Computed values

r²SCAN predicts that orthorhombic intermetallic V6Cr5Co [Immm, no. 71] has a total magnetic moment per atom of 0.17 Bohr magnetons per atom.